P/Os(0001) (single adatom) | r2SCAN+rVV10 | shortest distance to an Os atom at the most stable adsorption site 2.34 angstrom | Δz from the clean surface's topmost atom, at the most stable binding site 1.67 angstrom | net Bader charge at the lowest-energy adsorption site -0.15 e | adatom spin moment magnitude (Hirshfeld) at the preferred adsorption site 0.00 μB | hcp-hollow energy minus fcc-hollow energy -0.295 eV